Computed values

When Hf<sub>2</sub>TaZr<sub>3</sub>N<sub>6</sub> (R32) is calculated with GGA-PBEsol, the minimum optical phonon frequency ω<sub>min</sub> at the Γ point (imaginary modes negative) is 139.5 cm⁻¹.
When calcite-type MgCO<sub>3</sub> (+0.75% biaxial strain in the (0001) plane) is calculated with GLLB-SC, the calculated electronic band gap is 8.55 eV.
When MgIr<sub>2</sub>Sn<sub>2</sub> (P-3m1) (+1.5% biaxial strain in the (11-20) plane) is calculated with LDA (VWN), the average DOS within approximately ±0.2 eV of the Fermi level is 0.407 states/eV per atom.
When Ag<sub>4</sub>H<sub>3</sub>F (I4/mmm) is calculated with r2SCAN meta-GGA (remark: without LO-TO splitting), the highest Γ-point phonon frequency is 1786 cm⁻¹.